Computed values

When the 197Au Mössbauer resonance in La2IrAuZn4 in Amm2, No. 38 is calculated with r2SCAN, the Mössbauer quadrupole splitting of gold is 3.07 mm/s, the electric field gradient V_zz at Au is 29.0 ×10²¹ V/m² and the asymmetry parameter η of the Au EFG tensor is 0.04.

When the 197Au Mössbauer resonance in NbRh2Au in Pmmn, No. 59 is calculated with r2SCAN, the Mössbauer quadrupole splitting of gold is 0.70 mm/s, the electric field gradient V_zz at Au is 6.15 ×10²¹ V/m² and the asymmetry parameter η of the Au EFG tensor is 0.67.

We ran r2SCAN on the 193Ir Mössbauer resonance in BaIrO3 (barium iridium trioxide) in P6_3/mmc, No. 194 and found that its Mössbauer quadrupole splitting of iridium is 3.98 mm/s, its electric field gradient V_zz at Ir is 25.8 ×10²¹ V/m² and its asymmetry parameter η of the Ir EFG tensor is 0.00.

We ran r2SCAN on the 193Ir Mössbauer resonance in CaTi2IrO8 in Cmmm, No. 65 and found that its Mössbauer quadrupole splitting of iridium is -1.86 mm/s, its electric field gradient V_zz at Ir is -11.4 ×10²¹ V/m² and its asymmetry parameter η of the Ir EFG tensor is 0.57.

We ran r2SCAN on the 197Au Mössbauer spectrum of SrCaAu2Ge2 in P-3m1 and found that its Mössbauer quadrupole splitting of gold is 3.54 mm/s, its electric field gradient V_zz at Au is 33.4 ×10²¹ V/m² and its asymmetry parameter η of the Au EFG tensor is 0.00.

We ran r2SCAN on the 197Au Mössbauer resonance in BaAu2Zn5 in Immm, No. 71 and found that its Mössbauer quadrupole splitting of gold is -1.09 mm/s, its electric field gradient V_zz at Au is -10.2 ×10²¹ V/m² and its asymmetry parameter η of the Au EFG tensor is 0.16.

We ran r2SCAN on the 193Ir Mössbauer resonance in Mg4Rh5Ir in P4/mmm, No. 123 and found that its Mössbauer quadrupole splitting of iridium is -1.97 mm/s, its electric field gradient V_zz at Ir is -12.8 ×10²¹ V/m² and its asymmetry parameter η of the Ir EFG tensor is 0.00.

We ran r2SCAN+rVV10 on the 197Au Mössbauer resonance in NaCdAuTe2 in Pccm, No. 49 and found that its Mössbauer quadrupole splitting of gold is -5.37 mm/s, its electric field gradient V_zz at Au is -50.6 ×10²¹ V/m² and its asymmetry parameter η of the Au EFG tensor is 0.02.

We ran r2SCAN on the 193Ir Mössbauer resonance in Ti5IrZn2 in I4/mmm, No. 139 and found that its Mössbauer quadrupole splitting of iridium is 2.52 mm/s, its electric field gradient V_zz at Ir is 16.3 ×10²¹ V/m² and its asymmetry parameter η of the Ir EFG tensor is 0.01.

We ran r2SCAN on the 197Au Mössbauer resonance in Sc4IrAu2 in R-3m, No. 166 and found that its Mössbauer quadrupole splitting of gold is -0.15 mm/s, its electric field gradient V_zz at Au is -1.39 ×10²¹ V/m² and its asymmetry parameter η of the Au EFG tensor is 0.00.

When the 197Au Mössbauer resonance in La5AuSe4 in Immm, No. 71 is calculated with r2SCAN+rVV10, the Mössbauer quadrupole splitting of gold is -2.65 mm/s, the electric field gradient V_zz at Au is -23.4 ×10²¹ V/m² and the asymmetry parameter η of the Au EFG tensor is 0.67.

When the 193Ir Mössbauer spectrum of Sr2IrSi in R3m is calculated with r2SCAN+rVV10, the Mössbauer quadrupole splitting of iridium is 3.16 mm/s, the electric field gradient V_zz at Ir is 20.5 ×10²¹ V/m² and the asymmetry parameter η of the Ir EFG tensor is 0.00.

When the 193Ir Mössbauer spectrum of Pb2FeIrO8 in Cmmm is calculated with r2SCAN, the Mössbauer quadrupole splitting of iridium is 3.21 mm/s, the electric field gradient V_zz at Ir is 20.4 ×10²¹ V/m² and the asymmetry parameter η of the Ir EFG tensor is 0.35.

We ran r2SCAN on the 197Au Mössbauer spectrum of SrCa2AuN in P4/mmm and found that its Mössbauer quadrupole splitting of gold is -1.49 mm/s, its electric field gradient V_zz at Au is -14.1 ×10²¹ V/m² and its asymmetry parameter η of the Au EFG tensor is 0.00.

When the 197Au Mössbauer resonance in SrAg2Au4 in I4/mmm, No. 139 is calculated with r2SCAN, the Mössbauer quadrupole splitting of gold is -1.73 mm/s, the electric field gradient V_zz at Au is -14.3 ×10²¹ V/m² and the asymmetry parameter η of the Au EFG tensor is 0.97.

When the 193Ir Mössbauer resonance in MgNbIr2 in P4/mmm, No. 123 is calculated with r2SCAN, the Mössbauer quadrupole splitting of iridium is 1.87 mm/s, the electric field gradient V_zz at Ir is 12.1 ×10²¹ V/m² and the asymmetry parameter η of the Ir EFG tensor is 0.00.